{"formula": "Y₃Sb₂As", "sg": "Immm", "xc": "SevenNet-l3i5 (machine-learned potential)", "shear modulus (Hill average) [GPa]": 30.86, "Young's modulus (Hill average) [GPa]": 79.92, "highest zone-centre vibration of the computed cell [cm⁻¹]": 164.0, "energy of mixing from YSb and YAs in the Fm-3m structure [meV/atom]": 29.06, "Poisson's ratio (Hill average)": 0.295, "longitudinal speed of sound in a polycrystal [km/s]": 4.306}
{"formula": "ZrGeO4", "sg": "Cmmm", "xc": "MACE-MPA-0 (machine-learned potential)", "shear modulus (Hill average) [GPa]": 96.34, "Young's modulus (Hill average) [GPa]": 248.4}
{"formula": "ordered Cs₂.₅Rb₀.₅OBr", "sg": "I4/mmm", "xc": "MACE-MPA-0 (machine-learned potential)", "shear modulus (Hill average) [GPa]": 10.17, "Young's modulus (Hill average) [GPa]": 25.82, "highest zone-centre vibration of the computed cell [cm⁻¹]": 253.6, "Poisson's ratio (Hill average)": 0.269, "longitudinal speed of sound in a polycrystal [km/s]": 2.835, "transverse speed of sound in a polycrystal [km/s]": 1.593}
{"formula": "ordered NbBr₁.₅Cl₂.₅", "sg": "P1", "xc": "PBE+D3(BJ)", "shear modulus (Hill average) [GPa]": 8.20, "Young's modulus (Hill average) [GPa]": 20.99, "highest zone-centre vibration of the computed cell [cm⁻¹]": 368.7, "energy of mixing from NbCl4 and NbBr4 in the C2/m structure [meV/atom]": 12.34}
{"formula": "ordered Li₂Si₁.₅Ge₀.₅O₅", "sg": "P1", "xc": "SevenNet-0+D3(BJ) (machine-learned potential)", "shear modulus (Hill average) [GPa]": 41.34, "Young's modulus (Hill average) [GPa]": 104.5, "highest zone-centre vibration of the computed cell [cm⁻¹]": 1105, "energy of mixing from Li2Si2O5 and Li2Ge2O5 in the Ccc2 structure [meV/atom]": 3.168, "Poisson's ratio (Hill average)": 0.264, "longitudinal speed of sound in a polycrystal [km/s]": 6.880}
{"formula": "CoNi₄Cu", "sg": "Cm", "xc": "EAM (force field)", "shear modulus (Hill average) [GPa]": 71.16, "Young's modulus (Hill average) [GPa]": 185.5, "highest zone-centre vibration of the computed cell [cm⁻¹]": 303.7, "energy of mixing from Co5Cu and Ni5Cu in the Cm structure [meV/atom]": 0.582, "Poisson's ratio (Hill average)": 0.304, "longitudinal speed of sound in a polycrystal [km/s]": 5.340}
{"formula": "In2GaAl2P2As3", "sg": "Pm", "xc": "PET-OMAD-S (machine-learned potential)", "shear modulus (Hill average) [GPa]": 32.27, "Young's modulus (Hill average) [GPa]": 83.11, "highest zone-centre vibration of the computed cell [cm⁻¹]": 426.2, "energy of mixing from Ga3Al2P2As3 and In3Al2P2As3 in the Cm structure [meV/atom]": 0.044}
{"formula": "Pb6SSe5", "sg": "P2/m", "xc": "SevenNet-0 (machine-learned potential)", "shear modulus (Hill average) [GPa]": 19.44, "Young's modulus (Hill average) [GPa]": 50.66, "Poisson's ratio (Hill average)": 0.303}